{"compound": "PbAlO₃", "space_group": "No. 162", "method": "LDA", "reciprocal of the direction-averaged inverse hole effective mass [m_e]": 0.274}
{"compound": "Al₂AgKS₄", "space_group": "No. 121", "method": "r²SCAN", "remark": "doubtful", "reciprocal of the direction-averaged inverse hole effective mass [m_e]": 2.067}